Computed values

Crystal; Case; Method; Remark; Result
Au_6 cluster on the bare WC(0001) surface with W as the outermost layer; lowest total energy among the structures sampled, no cluster-surface reaction; RPBE; "the same calculation in r2SCAN+rVV10 missed its lab check; a larger cell may hold a lower, longer shape"; "Eb/n relative to isolated adatoms (positive = attractive) -0.05 eV; E_detach (one atom to an isolated adatom) -0.02 eV; excess energy per atom relative to the bulk metal -0.52 eV; per-atom atomisation energy of the adsorbed cluster into gas-phase atoms, leaving the clean slab 2.98 eV; reaction energy for dissociation into adsorbed fragments of 4 and 2 atoms 0.00 eV; reaction energy for dissociation into adsorbed fragments of 3 and 3 atoms 0.01 eV"
indium-doped wurtzite AlN (8.33% of cation sites); (0001) film, +1% biaxial strain, one Al44In4N48 SQS; r2SCAN+rVV10; not checked against measurements; "static dielectric constant perpendicular to c at fixed strain 8.26; static k value along c at fixed strain 9.66"
Si DB with three O nearest neighbours near the interface of SiO2/4H-SiC, polar faces; 4.6 Å into the amorphous SiO2 from interface 1, the Si face, (0001), of 4H-SiC against SiO2, total charge 0, reaction: Si-F + H2O → Si-OH + HF; r2SCAN+rVV10; "one path at one site in one model; a higher saddle may be missing; not checked against measurements"; "Ea,fwd 1.51 eV; reverse activation energy 1.09 eV"
amorphous SiO2 surface bearing 4.1 OH groups per nm²; reaction O-H* + LaCp3 → O-La(C5H5)2* + CpH (LaCp3 = tris(cyclopentadienyl)lanthanum), A = 1.45 nm² per cell; r2SCAN+rVV10; "one patch of a glass that a learned potential made; the slab has a lower form"; length of the new La-O bond in the product 2.27 Å
(100)-(2×1) Si0.5Ge0.5 with a single H on each dimer atom, having adsorbed 1.6 HCl per nm²; removal of one surface atom as SiH2(g), surface area of 1.23 nm² per cell; HSE06//r2SCAN+rVV10; "not checked against measurements; a rebuilt layer, which a real surface needn't reach; an upper bound; one random arrangement of the alloy"; lowest-energy removal cost among the sites examined, any ligands taken off the surface 4.30 eV
amorphous Si3N4 surface with 4.3 NH2 nm⁻² and 4.3 NH nm⁻²; bis(ethylbenzene)molybdenum adsorbed, 1.16 nm² surface unit cell, gas-phase pressure of 10 Pa; transition-state theory on ωB97M-V//r2SCAN+rVV10; "not checked against measurements; a structure isn't fully relaxed; crowded by its periodic images; one patch of a glass that a learned potential made; the slab has a lower form"; log10 of the equilibrium fractional coverage by the intact molecule at 250 °C, ignoring reactions -3.5
MoCl* → Mo* + Cl* on Si-terminated tetragonal MoSi2(112); -; rev-vdW-DF2; this method puts whole depositions too far uphill; reaction energy with each species adsorbed separately 0.62 eV
the reactant complex of the gas-phase ligand exchange AlF3 + SiH2Cl2 → AlClF2 + SiH2ClF; singlet; ωB97X-D3(BJ); -; "entropy relative to the separated reactants at 298 K and 1 bar -146.9 J/(mol K); Hirshfeld charge of the first reactant fragment -0.27 e"
surface decomposition of Ti(CH3)Cl2* to Ti(CH3)Cl* + Cl* on the Si termination of TiSi2(111) in the C54 phase; -; harmonic transition-state theory on r2SCAN+rVV10//rev-vdW-DF2; "the same calculation in rev-vdW-DF2 missed its lab check on barriers; a pose that displaces a surface atom is lower"; "lg(k_fwd/s⁻¹) at 200 °C 9.5; lg(k_fwd/s⁻¹) at 300 °C 10.1; lg(k_fwd/s⁻¹) at 400 °C 10.5"
Al-terminated γ-TiAl(110) surface with adsorbed Al(CH3CH(CH3)O)Cl2; -; rev-vdW-DF2; -; "minimum bond length from adsorbed-species aluminum to surface titanium 2.76 Å; nearest-neighbor distance from adsorbate Al to surface Al 2.79 Å; minimum bond length from adsorbed-species oxygen to surface aluminum 1.88 Å; minimum bond length from adsorbed-species chlorine to surface aluminum 2.40 Å; intra-adsorbate C–C bond length 1.52 Å; Al-O bond length of the adsorbed species 1.85 Å"
aqueous cleavage of the Si-N bond of Si(OH)3-N(SiH3)2 (a cluster model of silicon nitride) by HO2⁻ (keeping its O-O bond); plus 3 explicit H2O, etchant conc. 1 M, proceeding associatively; ωB97M-V/C-PCM//B3LYP-D4; this method missed its lab check; "free energy of the pre-reaction complex with respect to the isolated reactants at 25 °C -19.3 kJ/mol; activation free energy from the separated reactants to the first transition state (Si–O bond formation) at 25 °C 18.4 kJ/mol; ΔG of the first intermediate (adduct) vs. separated reactants at 25 °C 2.4 kJ/mol; second-intermediate free energy referenced to the free reactants (adduct, 25 °C) 49.7 kJ/mol; ΔG(separated reactants → product complex) at 25 °C -26.2 kJ/mol"
H-terminated Si(100)-(2×1) (one H per dimer atom); ordered monolayer of the alkene C8H7F9 (Si-H* + R-CH=CH2 → Si-CH2CH2R*, R = 1H,1H,2H,2H-perfluorohexyl); BEEF-vdW on rev-vdW-DF2 geometries; "not checked against measurements; a small difference, which magnifies errors"; ΔE_rxn per additional molecule for a coverage change from 2.26 to 3.38 nm⁻² (exothermic if negative) -1.6 eV